Calculated properties

Within RPBE, the (11-20) surface of HgCdSe2 [P3m1] (6.6 Å film) (remark: doubtful: it includes the strain energy of another functional's geometry) is found to have a surface formation energy of 0.11 J/m².
Within DFT (PBEsol), FeSe (10-10) [P63/mmc] (slab thickness = 6.4 Å) is found to have a surface formation energy of 0.78 J/m².
Within DFT (PBEsol), the (110) surface of Ti2CN [P4/mmm] (8.5 Å film) is found to have a surface formation energy of 1.63 J/m².
The (0001) surface of beta-Sn3N4 [P63/m] (8.7 Å film) was studied in DFT (PBE), where its surface formation energy equals 1.52 J/m².